Crystal; Symmetry; Case; Theory; RPA-corrected E_f(V_Cu) [eV]
NiCuAl2 intermetallic; Fm-3m, #225; neutral copper monovacancy; r2SCAN with the RPA's correction; 0.00